DFT results

a-In–Ga–Zn–O with cation ratio In:Ga:Zn = 2:1:2, O atom (neighbours Ga at 1.97 Å (which has 3 O), Zn at 2.01 Å (4 O), In at 2.15 Å (4 O), In at 2.32 Å (6 O); 2.5 Å from the defect) at an O vacancy (charge 0; the missing O was bonded to 1 In, 1 Ga and 1 Zn; nearest metals Ga at 1.5 Å, Zn at 1.6 Å, In at 2.2 Å, Zn at 3.3 Å and Zn at 3.4 Å), 1 eV broadening, energies calibrated against the measured ZnO peak by r²SCAN with a full core hole (remark: not checked against measurements; a learned potential made the glass) -> O K-edge XANES peak height (absolute cross section, peak 1 of 3) 0.38 Mb, cross section at the 2nd of 3 maxima in the O K-edge NEXAFS 1.03 Mb, O K-edge XAS peak height (absolute cross section, 3rd of 3 peaks) 0.93 Mb
a-InGaZnO4, O atom (neighbours Ga at 1.96 Å (which has 5 O), Zn at 1.97 Å (4 O), In at 2.11 Å (6 O), In at 2.23 Å (6 O)), pristine, quenched model 2, 1 eV broadening, energies calibrated against the measured ZnO peak by LAK with a full core hole on r²SCAN geometries (remark: not checked against measurements; a learned potential made the glass) -> O K-edge XANES peak height (absolute cross section, peak 1 of 3) 1.19 Mb, cross section at the 2nd of 3 maxima in the O K-edge NEXAFS 0.74 Mb, O K-edge XAS peak height (absolute cross section, 3rd of 3 peaks) 0.67 Mb
amorphous In-Ga-Zn oxide (In:Ga:Zn = 1:3:6), O atom (neighbours Ga at 1.82 Å (which has 4 O), Zn at 1.97 Å (5 O), In at 2.03 Å (6 O)), defect-free, quenched sample 4, 1 eV broadening, energy scale calibrated to ZnO's measured peak by r²SCAN with half a core hole (remark: not checked against measurements; a learned potential made the glass) -> O K-edge XANES peak height (absolute cross section, peak 1 of 3) 0.71 Mb, cross section at the 2nd of 3 maxima in the O K-edge NEXAFS 1.18 Mb, O K-edge XAS peak height (absolute cross section, 3rd of 3 peaks) 0.42 Mb
a-In–Ga–Zn–O with cation ratio In:Ga:Zn = 2:1:1, O atom (of a hydroxyl; neighbours In at 2.18 Å (which has 5 O), In at 2.28 Å (6 O), In at 2.38 Å (5 O); H at 0.977 Å; 0.98 Å from the defect) at interstitial H (charge +1; as a hydroxyl; nearest metals In at 2.6 Å, Ga at 2.6 Å, In at 2.7 Å, Ga at 2.8 Å and In at 2.8 Å), 1 eV broadening, energies calibrated against the measured ZnO peak by LAK with a full core hole on r²SCAN geometries (remark: not checked against measurements; a learned potential made the glass) -> O K-edge XANES peak height (absolute cross section, peak 1 of 3) 1.47 Mb, cross section at the 2nd of 3 maxima in the O K-edge NEXAFS 0.76 Mb, O K-edge XAS peak height (absolute cross section, 3rd of 3 peaks) 0.43 Mb
a-In–Ga–Zn–O with cation ratio In:Ga:Zn = 1:1:4, O atom (neighbours Zn at 1.92 Å (which has 4 O), Ga at 1.96 Å (5 O), Zn at 1.96 Å (5 O), Zn at 2.24 Å (5 O)), pristine, quenched model 1, 1 eV broadening, energies calibrated against the measured ZnO peak by LAK with a full core hole on r²SCAN geometries (remark: not checked against measurements; a learned potential made the glass) -> O K-edge XANES peak height (absolute cross section, peak 1 of 4) 1.04 Mb, cross section at the 2nd of 4 maxima in the O K-edge NEXAFS 0.57 Mb, O K-edge XAS peak height (absolute cross section, 3rd of 4 peaks) 0.84 Mb, O K-edge XAS peak cross-section (peak 4 of 4) 0.43 Mb
a-In–Ga–Zn–O with cation ratio In:Ga:Zn = 5:1:6, O atom (neighbours In at 2.05 Å (which has 5 O), In at 2.15 Å (5 O), In at 2.31 Å (6 O), In at 2.54 Å (6 O); 2.59 Å from the defect) at an O vacancy (charge +2; the missing O was bonded to 3 In and 1 Zn; nearest metals In at 2.4 Å, In at 2.5 Å, Zn at 2.7 Å, In at 2.9 Å and Zn at 3.1 Å), 1 eV broadening, energies calibrated against the measured ZnO peak by r²SCAN with half a core hole (remark: not checked against measurements; a learned potential made the glass) -> O K-edge XANES peak height (absolute cross section, peak 1 of 3) 0.87 Mb, cross section at the 2nd of 3 maxima in the O K-edge NEXAFS 0.85 Mb, O K-edge XAS peak height (absolute cross section, 3rd of 3 peaks) 0.88 Mb
amorphous In-Ga-O with In:Ga = 1:1, O atom (neighbours Ga at 1.83 Å (which has 4 O), Ga at 1.92 Å (4 O), In at 2.12 Å (5 O); 3.94 Å from the defect) at an O vacancy (charge +2; the missing O was bonded to 1 In and 2 Ga; nearest metals Ga at 1.7 Å, Ga at 1.8 Å, In at 2.1 Å, Ga at 3.0 Å and Ga at 3.2 Å), 1 eV broadening, energies calibrated against the measured ZnO peak by r²SCAN with half a core hole (remark: not checked against measurements; a learned potential made the glass) -> O K-edge XANES peak height (absolute cross section, peak 1 of 3) 1.13 Mb, cross section at the 2nd of 3 maxima in the O K-edge NEXAFS 1.17 Mb, O K-edge XAS peak height (absolute cross section, 3rd of 3 peaks) 0.39 Mb
amorphous In-Ga oxide (In:Ga = 3:1), O atom (neighbours Ga at 1.82 Å (which has 5 O), In at 2.06 Å (7 O), In at 2.10 Å (6 O)), defect-free, quenched sample 2, 1 eV broadening, energy scale calibrated to ZnO's measured peak by LAK with a full core hole on r²SCAN geometries (remark: not checked against measurements; a learned potential made the glass) -> O K-edge XANES peak height (absolute cross section, peak 1 of 2) 0.67 Mb, cross section at the 2nd of 2 maxima in the O K-edge NEXAFS 0.83 Mb
amorphous In-Zn-O with In:Zn = 1:3, O atom (neighbours Zn at 1.92 Å (which has 4 O), In at 2.23 Å (6 O), In at 2.24 Å (5 O), In at 2.38 Å (6 O)), pristine, quenched model 2, 1 eV broadening, energies calibrated against the measured ZnO peak by r²SCAN with half a core hole (remark: not checked against measurements; a learned potential made the glass) -> O K-edge XANES peak height (absolute cross section, peak 1 of 2) 1.14 Mb, cross section at the 2nd of 2 maxima in the O K-edge NEXAFS 1.03 Mb
a-In–Ga–Zn–O with cation ratio In:Ga:Zn = 3:1:1, O atom (neighbours Ga at 1.81 Å (which has 5 O), In at 2.13 Å (6 O), In at 2.18 Å (6 O)), pristine, quenched model 1, 1 eV broadening, energies calibrated against the measured ZnO peak by r²SCAN with a full core hole (remark: not checked against measurements; a learned potential made the glass) -> O K-edge XANES peak height (absolute cross section, peak 1 of 2) 1.27 Mb, cross section at the 2nd of 2 maxima in the O K-edge NEXAFS 0.86 Mb
a-In–Ga–Zn–O with cation ratio In:Ga:Zn = 4:2:3, O atom (neighbours Ga at 1.81 Å (which has 4 O), Zn at 1.92 Å (4 O), In at 2.23 Å (5 O); 3.45 Å from the defect) at an O vacancy (charge 0; the missing O was bonded to 2 In and 2 Zn; nearest metals In at 1.7 Å, In at 2.2 Å, Zn at 2.2 Å, Zn at 2.6 Å and In at 3.4 Å), 1 eV broadening, energies calibrated against the measured ZnO peak by r²SCAN with a full core hole (remark: not checked against measurements; a learned potential made the glass) -> O K-edge XANES peak height (absolute cross section, peak 1 of 2) 1.23 Mb, cross section at the 2nd of 2 maxima in the O K-edge NEXAFS 0.42 Mb
amorphous In-Zn-O with In:Zn = 1:1, O atom (neighbours Zn at 1.92 Å (which has 4 O), Zn at 1.96 Å (4 O), Zn at 2.04 Å (5 O), In at 2.21 Å (5 O)), pristine, quenched model 4, 1 eV broadening, energies calibrated against the measured ZnO peak by LAK with a full core hole on r²SCAN geometries (remark: not checked against measurements; a learned potential made the glass) -> O K-edge XANES peak height (absolute cross section, peak 1 of 3) 0.96 Mb, cross section at the 2nd of 3 maxima in the O K-edge NEXAFS 0.83 Mb, O K-edge XAS peak height (absolute cross section, 3rd of 3 peaks) 0.58 Mb
amorphous In-Ga-Zn oxide (In:Ga:Zn = 3:1:2), O atom (of a hydroxyl; neighbours In at 2.32 Å (which has 6 O), In at 2.34 Å (6 O), In at 2.36 Å (6 O); H at 0.972 Å; 0.97 Å from the defect) at interstitial H (charge +1; as a hydroxyl; nearest metals In at 2.6 Å, In at 2.6 Å, In at 2.7 Å, In at 3.1 Å and In at 3.3 Å), 1 eV broadening, energy scale calibrated to ZnO's measured peak by LAK with a full core hole on r²SCAN geometries (remark: not checked against measurements; a learned potential made the glass) -> O K-edge XANES peak height (absolute cross section, peak 1 of 3) 1.67 Mb, cross section at the 2nd of 3 maxima in the O K-edge NEXAFS 0.74 Mb, O K-edge XAS peak height (absolute cross section, 3rd of 3 peaks) 0.67 Mb
a-In–Ga–Zn–O with cation ratio In:Ga:Zn = 5:1:3, O atom (neighbours Ga at 1.86 Å (which has 4 O), In at 2.10 Å (5 O), In at 2.27 Å (6 O); 2.73 Å from the defect) at an O vacancy (charge +2; the missing O was bonded to 1 In, 1 Ga and 2 Zn; nearest metals Zn at 2.0 Å, Zn at 2.3 Å, In at 2.6 Å, Ga at 2.9 Å and Ga at 3.2 Å), 1 eV broadening, energies calibrated against the measured ZnO peak by r²SCAN with half a core hole (remark: not checked against measurements; a learned potential made the glass; includes a lasting rearrangement of the glass) -> O K-edge XANES peak height (absolute cross section, peak 1 of 4) 1.21 Mb, cross section at the 2nd of 4 maxima in the O K-edge NEXAFS 0.99 Mb, O K-edge XAS peak height (absolute cross section, 3rd of 4 peaks) 0.86 Mb, O K-edge XAS peak cross-section (peak 4 of 4) 0.45 Mb
a-In–Ga–Zn–O with cation ratio In:Ga:Zn = 1:3:2, O atom (of a hydroxyl; neighbours Ga at 2.05 Å (which has 5 O), In at 2.28 Å (5 O), In at 2.34 Å (6 O); H at 0.991 Å; 0.99 Å from the defect) at interstitial H (charge +1; as a hydroxyl; nearest metals Ga at 2.4 Å, Zn at 2.6 Å, In at 2.6 Å, Ga at 2.7 Å and Zn at 2.9 Å), 1 eV broadening, energies calibrated against the measured ZnO peak by r²SCAN with a full core hole (remark: not checked against measurements; a learned potential made the glass) -> O K-edge XANES peak height (absolute cross section, peak 1 of 3) 1.15 Mb, cross section at the 2nd of 3 maxima in the O K-edge NEXAFS 1.19 Mb, O K-edge XAS peak height (absolute cross section, 3rd of 3 peaks) 0.77 Mb
a-In–Ga–Zn–O with cation ratio In:Ga:Zn = 10:1:1, O atom (neighbours In at 2.10 Å (which has 5 O), In at 2.10 Å (5 O), In at 2.19 Å (6 O)), pristine, quenched model 2, 1 eV broadening, energies calibrated against the measured ZnO peak by r²SCAN with a full core hole (remark: not checked against measurements; a learned potential made the glass) -> O K-edge XANES peak height (absolute cross section, peak 1 of 4) 0.84 Mb, cross section at the 2nd of 4 maxima in the O K-edge NEXAFS 0.78 Mb, O K-edge XAS peak height (absolute cross section, 3rd of 4 peaks) 0.93 Mb, O K-edge XAS peak cross-section (peak 4 of 4) 0.31 Mb
a-In–Ga–Zn–O with cation ratio In:Ga:Zn = 4:1:1, O atom (neighbours Ga at 1.96 Å (which has 4 O), In at 2.11 Å (5 O), In at 2.16 Å (5 O), In at 2.65 Å (6 O); 1.96 Å from the defect) at an O vacancy (charge +2; the missing O was bonded to 3 In and 1 Ga; nearest metals In at 2.2 Å, In at 2.3 Å, In at 2.4 Å, Ga at 2.4 Å and In at 3.1 Å), 1 eV broadening, energies calibrated against the measured ZnO peak by r²SCAN with half a core hole (remark: not checked against measurements; a learned potential made the glass) -> O K-edge XANES peak height (absolute cross section, peak 1 of 3) 1.36 Mb, cross section at the 2nd of 3 maxima in the O K-edge NEXAFS 0.68 Mb, O K-edge XAS peak height (absolute cross section, 3rd of 3 peaks) 0.52 Mb
a-In2O3, O atom (neighbours In at 2.02 Å (which has 5 O), In at 2.03 Å (6 O), In at 2.06 Å (5 O)), pristine, quenched model 2, 1 eV broadening, energies calibrated against the measured ZnO peak by r²SCAN with half a core hole (remark: not checked against measurements; a learned potential made the glass) -> O K-edge XANES peak height (absolute cross section, peak 1 of 3) 0.99 Mb, cross section at the 2nd of 3 maxima in the O K-edge NEXAFS 0.93 Mb, O K-edge XAS peak height (absolute cross section, 3rd of 3 peaks) 0.49 Mb